Task: estimate the r²SCAN result for an O atom (bonded to 1 In and 3 Zn; 3.64 Å from the defect) at interstitial H (charge -1; as a hydroxyl; nearest metals Ga at 2.4 Å, Zn at 2.6 Å, In at 2.8 Å, Zn at 3.3 Å and Zn at 3.4 Å) in low-density amorphous InGaZnO₄ (4.75 g/cm³) (remark: such values missed their lab check; a learned potential made the glass; metals trap two of the electrons, and in HSE06 such forms are almost never as stable as charge +1; includes a lasting rearrangement of the glass; the sign means little, as η is near 1).
Answer: quadrupole coupling C_Q of ¹⁷O -2.69 MHz and field-gradient asymmetry η 0.92